Computed values

Formula  System  Theory  Remark  Result
reaction Al(N(CH3)2)Cl2* → AlCl2* + N(CH3)2* on Al/Cu-terminated θ-CuAl2(101)  -  rev-vdW-DF2  this method puts whole depositions too far uphill  reaction energy (each species adsorbed separately) 0.45 eV
Zr2Al2O7 in non-crystalline form  reaction Zr-O + HBr → Zr-Br + H-O of one molecule with one Zr-O bond, search over bonds of this kind, lowest result  r2SCAN+rVV10  this method missed its lab check on reaction energies; a learned potential made the glass; the search is unsure in glasses with a metal; the attacked bond doesn't fully break  reaction energy (from the free gas and the empty glass, negative if favourable) -0.21 eV
loss of one H atom from adsorbed CHC(C)NH to the Co/Si-terminated CoSi2(110) surface, leaving CHC(C)N* and H*  -  RPBE//rev-vdW-DF2  not checked against measurements  reaction energy (each species adsorbed separately) 0.18 eV
reaction Cu(hfac)(vtms)* → Cu(vtms)* + hfac* on Al/Cu-terminated η2-CuAl(001) (axes b < c < a)  hfac: hexafluoroacetylacetonate, vtms: vinyltrimethylsilane, SiC5H12  rev-vdW-DF2  this method puts whole depositions too far uphill  reaction energy (each species adsorbed separately) -0.39 eV
amorphous InGaZnO4  reaction Zn-O + CH3OH → Zn-OCH3 + H-O of one molecule with one Zn-O bond, at one 1.95 Å bond picked as typical, with the attacked Zn bonded to 4 O, and the leaving O to 2 Zn and 2 In at angles of 93°, 93° and 127° to the bond  PBE0-D3(BJ) on r2SCAN+rVV10 geometries  the same calculation in r2SCAN+rVV10 missed its lab check on reaction energies; a learned potential made the glass; other bonds change too; the search is unsure in glasses with a metal; the molecule falls apart with no barrier; the attacked bond doesn't fully break; includes a lasting rearrangement of the glass  reaction energy (from the free gas and the empty glass, negative if favourable) 2.53 eV
dissociative loss of F from Al(N(CH3)2)3F* to Al(N(CH3)2)3* + F* on Al-terminated ZrAl3(110) of D0₂₃ type  -  r2SCAN+rVV10//rev-vdW-DF2  this method puts whole depositions too far uphill  reaction energy (each species adsorbed separately) -0.20 eV
reaction tmeda* → CH3N(CH3)CH2CHN(CH3)CH3* + H* on Al-terminated NiAl(100)  tmeda: tetramethylethylenediamine  RPBE//rev-vdW-DF2  not checked against measurements  reaction energy (each species adsorbed separately) -0.51 eV
reaction Hf(MeCp)2(NH2)* → Hf(MeCp)2* + NH2* on Hf/N-terminated HfN(100)  -  rev-vdW-DF2  this method puts whole depositions too far uphill  reaction energy (each species adsorbed separately) 0.46 eV
reaction of adsorbed cyclo[CCCHCH(O)CHCH] with adsorbed O to adsorbed cyclo[CCCHCCH(O)CH] and OH on Ir(100)  -  optB88-vdW//rev-vdW-DF2  not checked against measurements  reaction energy (each species adsorbed separately) 1.00 eV
surface-fluorinated β-Ga2O3(010), 11.6 F nm⁻²  ligand transfer F* + SiCl2(CH3)2 → Cl* + SiFCl(CH3)2, which hands Cl to a top Ga atom (originally bonded to 3 F and 2 O), simulation cell with a 1.37 nm² cross-section parallel to the surface  ωB97M-V//r2SCAN+rVV10  not checked against measurements; the ligand ends on another atom; the surface is metastable, as it has a lower form  reaction energy (from the separated reactants to the separated products) -0.83 eV; desorption energy of the gaseous product 0.39 eV
reaction CH3OH* → CH3* + OH* on Rh(111) precovered with 2.5 Me-amd per nm²  1.57 nm² cell, Me-amd: N,N'-dimethylacetamidinate  r2SCAN+rVV10//rev-vdW-DF2  not checked against measurements; the slab's lower magnetic state isn't used  reaction energy (each species adsorbed separately) -0.38 eV
hydroxylated rutile SnO2(110) with 4.7 terminal and 4.7 bridging OH groups per nm²  reaction OH* + tBuOH → OtBu* + H2O (surface group's replacement), cell cross-section 1.29 nm² parallel to the surface  rev-vdW-DF2//r2SCAN+rVV10  not checked against measurements; sensitive to the slab's thickness  reaction energy (from the separated reactants to the separated products) 0.11 eV
(-111) surface of monoclinic HfO2, hydroxylated with 2.3 terminal and 2.3 bridging OH per nm²  reaction O-H* + SiMeCl3 → O-SiMeCl2* + HCl (first ligand exchange), calculated in a cell of 1.31 square nanometers  RPBE//r2SCAN+rVV10  not checked against measurements  reaction energy (from the separated reactants to the separated products) -0.12 eV; reaction energy (from the separated reactants to the separated products, at the best site found) -0.05 eV; reaction energy (from the separated reactants to the adsorbed products, before desorption) -0.07 eV; desorption energy of the gaseous product -0.05 eV
amorphous ZrO2  reaction Zr-O + HBr → Zr-Br + H-O of one molecule with one Zr-O bond, mean over 3 typical bonds  PBE0-D3(BJ) on r2SCAN+rVV10 geometries  the same calculation in r2SCAN+rVV10 missed its lab check on reaction energies; a learned potential made the glass; the search is unsure in glasses with a metal; many such bonds gave no path; at some sites the attacked bond doesn't fully break; at some sites it includes a lasting rearrangement of the glass  reaction energy (from the free gas and the empty glass, negative if favourable) 1.53 eV
reaction Si2H6* → 2 SiH3* on Si-terminated tetragonal WSi2(112) precovered with 14.5 Si per nm²  1.24 nm² of surface per periodic cell  optB88-vdW//rev-vdW-DF2  not checked against measurements; the surface itself rearranges; the layer rearranges into a lower form than its reference; an adsorbed state may be short-lived; the search may have missed a lower arrangement of the layer  reaction energy (each species adsorbed separately) -2.08 eV
bare Si(001)-(2×1) surface, biaxial strain −3.0%  reaction Ga (second layer) + Si (top layer) → Ga (top layer) + Si (second layer) (direct exchange between the top two layers; the two bonded atoms swap places directly, with no adatom or vacancy to help), cell cross-section 2.22 nm² parallel to the surface  RPBE//r2SCAN+rVV10  not checked against measurements; the reference surface relaxed to a lower form  reaction energy -0.72 eV; reaction energy (to the product, at the best site found) -0.57 eV
(10-10)-oriented GaN with one Ga–NH2 bond per surface Ga and one N–H bond per surface N  etch step *Ga + *NH + HF(g) + HF(g) → *Ga-F + *NH-H + HF(g) (HF splitting its H-F bond over Ga and NH, with a second HF as the proton's relay), computational cell spanning 0.99 nm² in the surface plane  r2SCAN+rVV10  not checked against measurements; other bonds change too  reaction energy (from the separated reactants to the separated products) -0.46 eV
hydroxylated α-Al2O3(0001), with 15.3 bridging OH per nm²  reaction O-H* + (O)2GaEt* → (O)3Ga* + C2H6 (later ligand exchange; following O-H* + GaEt3 → O-GaEt2* + C2H6 and then O-H* + O-GaEt2* → (O)2GaEt* + C2H6; the grafted Ga is bonded to two O and one OH of the surface), 1.37 nm² cell  r2SCAN+rVV10  not checked against measurements  reaction energy (to the separated products) 0.53 eV; reaction energy (to the adsorbed products, before desorption) 0.33 eV; desorption energy of the gaseous product 0.20 eV
H-covered InN(0001) surface  reaction SiH2Cl2(g) + H* → SiH2Cl* + HCl(g) (exchange with a surface group; the molecule's Cl atom bonds to the surface group's H atom, and the rest of the molecule stays on the surface) at a surface In atom, fractional H surface coverage 0.75, slab supercell with 1.30 nm² surface area per side  rev-vdW-DF2//r2SCAN+rVV10  not checked against measurements; other bonds change too  reaction energy (from the separated reactants to the separated products) 0.47 eV; reaction energy (from the separated reactants to the adsorbed products, before desorption) -0.22 eV; desorption energy of the gaseous product 0.69 eV
bare β-Si3N4(0001)  reaction SiH3* → SiH2* + H* (further dissociation; following SiH3(NiPr2) → SiH3* + NiPr2*; the grafted Si is bonded to one N of the surface), calculated in a cell of 1.50 square nanometers  RPBE//r2SCAN+rVV10  not checked against measurements  reaction energy 0.26 eV; reaction energy (to the product, at the best site found) -0.95 eV
otherwise unpassivated GaAs(110) surface  reaction PHC(CH3)3* → PH* + H* + CH2C(CH3)2(g) (β-hydride elimination; the group's β H atom goes to a surface As atom that is three or more bonds from its site) at two bonded surface atoms (Ga-PHC(CH3)3 and As-H), cell cross-section 1.35 nm² parallel to the surface  rev-vdW-DF2//r2SCAN+rVV10  not checked against measurements  reaction energy (to the separated products) 1.93 eV; reaction energy (to the adsorbed products, before desorption) 1.63 eV; desorption energy of the gaseous product 0.30 eV
CaMgSi2O6 in non-crystalline form  reaction Ca-O + NH3 → Ca-NH2 + H-O of one molecule with one Ca-O bond, a single bond of length 2.38 Å selected for low TS energy, target Ca bound to 5 O, departing O bound to 1 Si plus 3 Ca at 112°, 118° and 136° from the bond  r2SCAN+rVV10  this method missed its lab check on reaction energies; a learned potential made the glass; other bonds change too; the search is unsure in glasses with a metal  reaction energy (from the free gas and the empty glass, negative if favourable) 0.63 eV
reaction Sc(Me-amd)2* → Sc(Me-amd)* + Me-amd* on Sc/Si-terminated ScSi(010) (axes c < a < b)  Me-amd: N,N'-dimethylacetamidinate  RPBE//rev-vdW-DF2  this method puts whole depositions too far uphill  reaction energy (each species adsorbed separately) 0.85 eV
the reaction dmap* → CH3CHCH2N(CH3)CH3* + O* on Al-terminated Ni2Al3(10-11)  dmap: 1-dimethylamino-2-propoxide  RPBE//rev-vdW-DF2  not checked against measurements  reaction energy (each species adsorbed separately) -1.50 eV